Simulation summary

When cubic ZnPdRhY in F-43m is calculated with DFT-PBEsol, the lowest zone-centre optic mode frequency (negative when imaginary) is 122.3 cm^-1.
We ran PET-MAD-S 1.6 (machine-learned potential) on monoclinic ordered ZrSi<sub>0.25</sub>Ge<sub>0.75</sub> in Pm and found that its E<sub>form</sub> is -0.90 eV atom⁻¹.
When tetragonal ordered Cs<sub>0.5</sub>Rb<sub>0.5</sub>CaBi in P4mm is calculated with v2-sregTM, the computed min. direct gap is 1.268 eV.
When AgAuCuSbSe4 in P222 is calculated with DFT-r2SCAN, the volume per atom is 23.4 Å³/atom.